First-principles data

Formula & Symmetry & Functional & Result \\
\hline
Ca₂Ru₃RhSi₄ & P4̄m2, No. 115 & DFT-r2SCAN & resistivity times mean free path along worst axis 24.0 ×10⁻¹⁶ Ω m² \\
HfPt₄Zn₂Ga & P4/mmm, No. 123 & DFT-r2SCAN & resistivity times mean free path along worst axis 109 ×10⁻¹⁶ Ω m² \\
Fe3CoRh12 & P4/mmm & DFT-r2SCAN & resistivity times mean free path along worst axis 13.6 ×10⁻¹⁶ Ω m²; spin polarisation of current 8 % \\
Y₅Sb₄Te & I4/mmm, No. 139 & r²SCAN+rVV10 & resistivity times mean free path along worst axis 55.9 ×10⁻¹⁶ Ω m² \\
La6IrS5 & C2/m & r²SCAN+rVV10 & resistivity times mean free path along worst axis 37.3 ×10⁻¹⁶ Ω m² \\
HoPdIn & P6̄2m, No. 189 & DFT-r2SCAN & resistivity times mean free path along worst axis 24.8 ×10⁻¹⁶ Ω m² \\
Co₂AgZn₉ & P4/mmm, No. 123 & DFT-r2SCAN & resistivity times mean free path along worst axis 39.1 ×10⁻¹⁶ Ω m² \\
Ag₅Co₃F₁₂ & P6̄2m, No. 189 & r²SCAN+U & resistivity times mean free path along worst axis 237 ×10⁻¹⁶ Ω m²; spin polarisation of current -99 % \\
Cu4TeS3 & Pmn21 & DFT-r2SCAN & resistivity times mean free path along worst axis 20.2 ×10⁻¹⁶ Ω m² \\
SnTaTe₂ & P6₃/mmc, No. 194 & r²SCAN+rVV10 & resistivity times mean free path along worst axis 49.7 ×10⁻¹⁶ Ω m² \\
PdSnTe & Pbca, No. 61 & DFT-r2SCAN & resistivity times mean free path along worst axis 128 ×10⁻¹⁶ Ω m² \\
Ag2SbS3 & Immm & DFT-r2SCAN & resistivity times mean free path along worst axis 38.3 ×10⁻¹⁶ Ω m² \\
BaYPdSe3 & P21/m & r²SCAN+rVV10 & resistivity times mean free path along worst axis 994 ×10⁻¹⁶ Ω m² \\
La₂Pd₂Cu & C2/m, No. 12 & DFT-r2SCAN & resistivity times mean free path along worst axis 34.5 ×10⁻¹⁶ Ω m² \\
HfGaAl & Cmmm, No. 65 & DFT-r2SCAN & resistivity times mean free path along worst axis 28.7 ×10⁻¹⁶ Ω m² \\
NiGa₂Al₆ & P6̄2m, No. 189 & DFT-r2SCAN & resistivity times mean free path along worst axis 21.4 ×10⁻¹⁶ Ω m² \\
V₃GeC & Cmcm, No. 63 & DFT-r2SCAN & resistivity times mean free path along worst axis 24.6 ×10⁻¹⁶ Ω m² \\
FePt & Pmma & DFT-r2SCAN & resistivity times mean free path along worst axis 12.2 ×10⁻¹⁶ Ω m²; spin polarisation of current 57 % \\
NiCuAs6 & C2/m & DFT-r2SCAN & resistivity times mean free path along worst axis 21.6 ×10⁻¹⁶ Ω m² \\
SrRhBi & Pnma & r²SCAN+rVV10 & resistivity times mean free path along worst axis 26.3 ×10⁻¹⁶ Ω m² \\
Zr₂N & R3̄m, No. 166 & DFT-r2SCAN & resistivity times mean free path along worst axis 44.3 ×10⁻¹⁶ Ω m² \\
La4Pd2O & I4/mmm & DFT-r2SCAN & resistivity times mean free path along worst axis 47.8 ×10⁻¹⁶ Ω m²; spin polarisation of current 12 % \\
LaVSn3 & P63/mmc & DFT-r2SCAN & resistivity times mean free path along worst axis 467 ×10⁻¹⁶ Ω m² \\
SrNiRhGa2 & I-4m2 & DFT-r2SCAN & resistivity times mean free path along worst axis 23.8 ×10⁻¹⁶ Ω m² \\